Computed values

When TeS₂ (space group C2, #5) (shear strain of +2.25% between the [001] and [010] directions) is calculated with HSE06+D3 (remark: without LO-TO splitting), the highest zone-center phonon is 462 cm⁻¹.